orthorhombic Hf1 O8 Ti1 W2 in Pmma, no. 51, (2,2) superlattice
functional: PET-OMAD-S (machine-learned potential)
bulk modulus B_0: 233 GPa

hexagonal C2 Cr1 Fe1 in P-6m2, no. 187
functional: PET-OMat-S (machine-learned potential)
bulk modulus B_0: 247 GPa

tetragonal As1 Ga2 P1 in P-4m2, no. 115, (3,3) superlattice
functional: PET-OMat-S+D3(BJ) (machine-learned potential)
bulk modulus B_0: 73 GPa

tetragonal Co1 Mn1 Ni1 in I4mm, no. 107
functional: MEAM (force field)
bulk modulus B_0: 179 GPa